First-principles data

With r2SCAN with HSE06's shift, we obtain for amorphous Y2O3-doped SiO2 (17.6 mol% Y2O3) (remark: a learned potential made the glass) a calculated Eg (Tauc) of 6.69 eV and a refractive index at 633 nm of 1.635. With r2SCAN with HSE06's shift, we obtain for a-ZrO2-La2O3-Al2O3 (20.4 mol% La2O3 and 7 mol% Al2O3, balance ZrO2) (remark: a learned potential made the glass) a calculated Eg (Tauc) of 5.20 eV and a refractive index at 633 nm of 2.104. Calculations on amorphous Y37Ti31Hf19Si13 oxide with r2SCAN with HSE06's shift (remark: a learned potential made the glass) yield a calculated Eg (Tauc) of 4.51 eV and a refractive index at 633 nm of 2.040. Calculations on amorphous Ge30Te45Se25 with r2SCAN with HSE06's shift (remark: a learned potential made the glass; this method failed a lab check: Tauc gap, between like materials) yield a calculated Eg (Tauc) of 0.741 eV.